Calculated properties

According to LAK on r2SCAN geometries, an O atom (neighbours Zn at 1.87 Å (which has 3 O), Zn at 2.01 Å (4 O), In at 2.16 Å (5 O), In at 2.34 Å (6 O); 3.56 Å from the defect) at an O vacancy (charge +1; the missing O was bonded to 2 In, 1 Ga and 1 Zn; nearest metals Ga at 1.8 Å, Zn at 2.0 Å, In at 2.5 Å, In at 3.0 Å and Ga at 3.5 Å) in amorphous oxide with a metal composition of In:Ga:Zn = 5:1:3 (remark: a learned potential made the glass; this form is never the stable one in HSE06) has a local s spin magnetization inside the PAW sphere of 0.003 electrons and an atomic p spin population (PAW sphere) of 0.061 electrons.